Calculated properties

[MACE-MPA-0 (machine-learned potential)] B₆N₃AsP₂ (#8), ε_biax = +3% in the (001) plane: mean atomic volume = 9.6 Å3/atom
[DFT (PBE)] ZrIr4In (F-43m) (remark: doubtful: it includes the strain energy of another functional's geometry): formation energy = -0.26 eV per atom